At the r2SCAN level, nitrogen interstitial migration in Ta2AlC (No. 194) (3D migration, highest saddle point, N with 6 Ta neighbours, host C atoms relaxed off-site) shows a vibrational energy ħω of N in the fixed host (lowest of three modes) of 64 meV, a vibrational energy ħω of N in the fixed host (middle of three modes) of 66 meV and a vibrational energy ħω of N in the fixed host (highest of three modes) of 80 meV.